Computed values

| crystal | symmetry | system | method | remark | result |
|---|---|---|---|---|---|
| polar o-phase (Pca21) Hf₀.₅Zr₀.₅O₂ (101) film with 8 layers of metal ions and vacuum on both sides | - | P ∥ c, alternating Hf/Zr planes, 2 × (OH⁻ on the P+ face, H⁺ on the P− face) adsorbed per 37 Å² | LDA on r2SCAN+rVV10 geometries | not checked against measurements; includes the effect of the field from its faces' net charge; it may have no barrier to the lower form; only metastable | surface excess energy per unit area relative to the parent crystal and gaseous H₂O at 0 K, averaged over both sides 1.147 J/m²; energy above the monoclinic bulk (space group P21/c), with H₂O referenced to the free molecule at 0 K 372.7 meV per cation; formation energy per pair of surface charges from the clean film and H₂O (negative when energetically favoured) -2.087 eV |
| amorphous indium gallium zinc oxide with an atomic ratio of In:Ga:Zn = 2:2:1 | - | O atom (bonded to 1 In, 1 Ga and 1 Zn at 1.87 to 2.02 Å), pristine structure from quench run 4 | r²SCAN | such values missed their lab check; a learned potential made the glass | ¹⁷O quadrupole coupling C_Q (eQV_zz/h) 5.43 MHz; asymmetry parameter η of the electric field gradient tensor 0.37 |
| α-cristobalite SiO₂ (101) with silanol number αOH = 4.9 nm⁻² (single silanols) | - | surface O atom (bonded to Si, and to Mo of the adsorbate; 0.1 Å above the adsorbate-free surface's top heavy atom) beside the adsorbed product of the step O-MoOCl3* + H2O → O-MoOCl2(OH)* + HCl (earlier: MoOCl4 binds at O-H and loses Cl as HCl), surface coverage 0.61 nm⁻² | r2SCAN+rVV10 | the product may have lower forms | bonded O–Si distance 1.63 Å; bond length between surface O and adsorbate Mo 1.88 Å |
| pristine (100) surface of TiN | - | (2,4-dimethylpentadienyl)(ethylcyclopentadienyl)ruthenium adsorbed on a full inhibitor layer of pyridine (bound by pyridine → C5H4N* + ½ H2; 4.5 per nm²), cell footprint 1.78 nm² | r2SCAN+rVV10 | - | shortest distance from the molecule's Ru to an inhibitor's H 2.92 Å; height of the precursor's Ru relative to the undisturbed layer's topmost non-H atom 3.1 Å; net Bader charge of the adsorbed molecule 0.01 e |
| β-phase Si₃N₄ (0001) surface with areal densities of 6.0 NH₂/nm² and 6.0 NH/nm² | - | band of the Mo-N stretch of N bonded to Mo and Si (mixed with the twist of NH2 bonded to two Si; Si-N stretch of N bonded to Mo and Si; one mode per cell) at the reacting site before the step N-MoF5* + N2H4 → N-MoF4(NHNH2)* + HF (earlier: MoF6 binds at N-H and loses F as HF; one surface proton had also moved), cell covering 1.5 square nanometres | PBEsol | not checked against measurements | surface-normal component of the infrared intensity per cell 210 km/mol |
| amorphous In-Zn oxide (In:Zn = 1:3) | - | Zn atom (bonded to 4 O at 1.91 to 2.06 Å), defect-free, quenched sample 1 | r2SCAN with semicore states | such values missed their lab check; a learned potential made the glass | zinc-67 quadrupolar coupling C_Q -22.5 MHz |
| tBuOH adsorbed on Ru(0001), with a full layer of H in fcc hollows | - | adsorbed as the whole molecule, 0.99 per square nanometre | rev-vdW-DF2 | not checked against measurements | ΔE_ads (negative means binding) -0.35 eV |
| hcp Ru(0001) / D023 Al3Zr(114) junction | - | stacking from bottom to top, 28:3 coincidence cell, strain ≤ 1.1%, close-packed rows rotated by 13° from one crystal to the next | PBEsol | the same calculation in r2SCAN missed its lab check; an idealized interface | work of adhesion between the lower Ru and the upper Al₃Zr 4.07 J/m² |
| layered hexagonal (held flat) AlN with Ca on 16.7% of the cation sites and Ti on 16.7% of the cation sites | - | stress-free, one quasi-random Al32Ca8Ti8N48 cell | r2SCAN+rVV10 | - | effective coordination number of Al 4.4; mean interatomic distance from Al to its bonded neighbors 1.966 Å; effective coordination number of Ca 4.9; mean interatomic distance from Ca to its bonded neighbors 2.242 Å; effective coordination number of Ti 4.5; mean interatomic distance from Ti to its bonded neighbors 1.987 Å |
| LuNiSn | Pnma | r2SCAN cell and atomic positions, with c > a > b | PBEsol + Boltzmann transport with a constant mean free path | not checked against measurements | transverse orbital magnetoresistance Δρ/ρ at Bλ = 100 T nm (averaged over three axes) 2.3 %; transverse orbital magnetoresistance Δρ/ρ at Bλ = 1000 T nm (averaged over three axes) 46 %; orbital Δρ/ρ (B ∥ I, three-axis average, Bℓ = 100 T nm) 1.4 %; orbital Δρ/ρ (B ∥ I, three-axis average, Bℓ = 1000 T nm) 26 % |
| Σ83 (119)[1-10] symmetric tilt grain boundary in diamond-cubic Si | - | - | HSE06 | not checked against measurements; a lower structure may exist; may depend on the cell's size | work of separation (W_sep) 2.47 J/m² |
| gaseous HfCl(NH3) | - | name: amminechlorohafnium | ωB97M-V//ωB97X-D3(BJ) | spin-contaminated | energy change on structural relaxation of the cation after vertical ionization -0.10 eV |
| amorphous InGaZnO4 | - | O atom (bonded to 2 In and 1 Ga; 2.57 Å from the defect) at interstitial H (charge -1; as H on metal; nearest metals Ga at 1.8 Å, In at 1.9 Å, Ga at 2.7 Å, Zn at 3.0 Å and In at 3.1 Å) | HSE06 on r2SCAN geometries | such values missed their lab check; a learned potential made the glass; usually not the lowest form at this charge | ¹⁷O quadrupole coupling C_Q (eQV_zz/h) 6.02 MHz |
| gaseous SbI2 | - | name: antimony diiodide | ωB97M-V without VV10//ωB97X-D3(BJ) | not checked against measurements | average static electronic dipole polarizability 17.2 Å3 |
| gas-phase dissociative ionization e⁻ + TaMeCl → TaMe⁺ + Cl + 2 e⁻ | - | - | ωB97M-V//ωB97X-D3(BJ) | not checked against measurements; a ground state's spin is unsure | 0 K thermochemical threshold energy 11.69 eV |
| rutile TiO2 with 5 Hf for Ti in 8 formula units | - | one quasi-random cell, stress-free, space group Imm2, the ideal rutile cell's axes a ≤ b | PBEsol | not checked against measurements; the cell is polar, so this may be a frozen ferroelectric's response; undoped rutile TiO2 comes out much too soft; includes local shifts around the defects | ionic contribution to the polarization based on formal charges 10.4 μC/cm² |
| oxygen vacancy in amorphous mixed In–Ga oxide, metal ratio In:Ga = 3:1 | - | 180-atom cell, configuration 3 | r²SCAN | a learned potential made the glass; not checked against measurements; the RPA puts such levels lower in energy | Ec − E(+2/0), lowest-energy site for each charge state -0.66 eV |
| the hcp Ru(0001) / 3.1 O atoms per nm² / CsCl-type RuAl(110) junction | - | listed from the bottom up, matched at 15:8 surface cells, strained by up to 2%, close-packed rows parallel | r²SCAN | an idealized interface | Q_Bader/A of the O -5.0 e/nm² |
| Zr₂Si | I4/mcm | native Zr interstitial, interstitial void site, not a split interstitial, lowest-energy configuration found | r2SCAN + dilute-defect thermodynamics | not checked against measurements; uses lower magnetic states in which it wasn't relaxed | apparent defect formation energy at 300 °C, stoichiometric composition 6.29 eV; effective formation energy at 300 °C with 0.2 at.% excess Si 7.13 eV; effective formation energy at 300 °C with 0.2 at.% excess Zr 5.13 eV |
| gaseous V(NH2)4⁺ | - | singlet, cation of: tetraamidovanadium | ωB97X-D3(BJ) | - | zero-point energy 2.786 eV |
| a-In-Zn-O (cation ratio In:Zn = 1:1) | - | O atom (bonded to 2 In and 2 Zn at 2.00 to 2.36 Å), pristine structure from quench run 1 | HSE06 on r2SCAN geometries | such values missed their lab check; a learned potential made the glass | ¹⁷O quadrupole coupling C_Q (eQV_zz/h) -3.22 MHz |
| bare Mo(110) surface | - | reaction MoO2Cl2 → MoO2Cl* + Cl* at a full inhibitor layer of butanal (bound by butanal → C4H7O* + ½ H2; 5.9 per nm²), less one molecule per cell,, supercell area 1.54 nm², p_gas = 10 Pa | transition-state theory on rev-vdW-DF2//r2SCAN+rVV10 | not checked against measurements; from a constrained structure, not a true saddle; the adsorbed precursor is ionized, so this holds only at about one per cell; the top may be a constrained point on the way into the layer; with estimated vibrations | log10[k(400 °C)/s⁻¹] for the adsorbed precursor state reacting 10.2 |
| Si in place of an interfacial Sc atom in the Al₃Sc(111)/Ti(0001) coincidence cell | - | one solute atom per 0.87 nm², with Ti strained -1.6% and -1.6% to fit a 1:4 surface-cell match at 0° rotation | r²SCAN | not checked against measurements; an idealized interface, with no sites tried inside the Ti; the conductor would break within itself first | free-surface segregation energy from a substitutional site in bulk Al3Sc (negative if bound) (solute on the Ti fracture surface) -1.16 eV |
| 4H-SiC | - | H interstitial adjacent to a Mg substitutional on Si, 4H polytype, charge -1, Cs symmetry, local vibrational mode: the highest of 3, mainly a stretch of C-H | PBEsol at r2SCAN's lattice | rough, as the stretch pulls hard on its neighbours | harmonic vibrational wavenumber 2829 cm⁻¹ |